DFT results

Cr(CO)6 adsorbed on hydroxylated m-HfO2(-111), 2.3 terminal + 2.3 bridging OH nm⁻², adsorbed without dissociation, 0.76/nm² / RPBE-D3//r²SCAN+rVV10 (remark: not checked against measurements; a bond of the surface opens) / adsorbate binding energy Eb (more negative = stronger binding): -0.42 eV